DFT results

- F12 Mg3 Pa1 Rb2 [R3̄m]: r2SCAN magnitude of m_s(Pa) with SOC 0.76 μB, total m_s (with SOC) 0.92 μB per formula unit
- Ce3 Hf1 Li3 S8 [R3̄m]: r2SCAN magnitude of m_s(Ce) with SOC 0.98 μB
- Cu1 La2 Np1 S5 [Cmc2₁]: r2SCAN magnitude of m_s(Np) with SOC 3.36 μB, total m_s (with SOC) 3.79 μB per formula unit
- Br8 Cs1 Mn2 Pu1 [R3̄]: r²SCAN+U+rVV10 magnitude of m_s(Mn) with SOC 4.36 μB, magnitude of m_s(Pu) with SOC 4.65 μB
- C₂₄H₂₄O₁₈Yb₂ [P1̄]: r²SCAN+rVV10 magnitude of m_s(Yb) with SOC 0.87 μB, total m_s (with SOC) 0.91 μB per formula unit
- Ba2 O6 Pu1 U1 [I4/m]: r²SCAN+U magnitude of m_s(U) with SOC 0.92 μB, magnitude of m_s(Pu) with SOC 4.09 μB, total m_s (with SOC) 5.78 μB per formula unit
- Cd2 Ir1 K2 O6 [C2/m]: r2SCAN magnitude of m_s(Ir) with SOC 1.03 μB
- Ca1 Fe1 O6 Pu1 [P3̄1c]: r²SCAN+U magnitude of m_s(Fe) with SOC 3.96 μB, magnitude of m_s(Pu) with SOC 1.16 μB, total m_s (with SOC) 5.95 μB per formula unit
- Ca2 K2 O6 Os1 [C2/m]: r2SCAN magnitude of m_s(Os) with SOC 0.84 μB
- cesium hexabromouranate(V) (CsUBr₆) [R3̄m]: r²SCAN+U magnitude of m_s(U) with SOC 1.13 μB
- Bi1 Sr1 Y1 [I4/mmm]: r²SCAN+rVV10 magnitude of m_s(Y) with SOC 0.41 μB, total m_s (with SOC) 0.75 μB per formula unit
- O6 Pb1 Pu1 Sr2 [P2₁/c]: r²SCAN+U magnitude of m_s(Pu) with SOC 2.05 μB
- Fe4 Pt1 Rh1 [F4̄3m]: r2SCAN magnitude of m_s(Fe) with SOC 2.88 μB, magnitude of m_s(Rh) with SOC 0.74 μB, magnitude of m_s(Pt) with SOC 0.37 μB, total m_s (with SOC) 12.17 μB per formula unit
- F6 Hg1 K2 Yb1 [C2]: r2SCAN magnitude of m_s(Yb) with SOC 0.76 μB, magnitude of m_s(Hg) with SOC 0.23 μB, total m_s (with SOC) 0.08 μB per formula unit
- skutterudite EuRu₄Sb₁₂: r2SCAN magnitude of m_s(Eu) with SOC 6.83 μB, total m_s (with SOC) 6.35 μB per formula unit
- Ba3 Bi6 Ce2 Th1 [C2/m]: r²SCAN+rVV10 magnitude of m_s(Ce) with SOC 0.83 μB